Calculated properties

isolated system of one neutral manganese atom and one neutral niobium atom, interaction energy as a fraction of the bare internuclear repulsion, lowest state identified / scalar-relativistic r²SCAN (remark: not checked against measurements) / screening function at an interatomic distance of 0.25 Å 0.177 / screening function at an interatomic distance of 0.3 Å 0.140 / screening function at an interatomic distance of 0.35 Å 0.109 / screening function at an interatomic distance of 0.4 Å 0.0864 / screening function at an interatomic distance of 0.45 Å 0.0698 / screening function at an interatomic distance of 0.5 Å 0.0567
HfO2 (Pca21), Ti on Hf's site next to a vacancy of O, in its lowest form at each charge / DD-r²SCAN (remark: its two charges lie on unlike sites or axes; not checked against measurements) / (+1/-1) thermodynamic transition level above the valence band edge 4.67 eV / linear pressure coefficient of ε(+1/-1) − E_VBM 1 meV/GPa / d[E_C − ε(+1/-1)]/dP 10 meV/GPa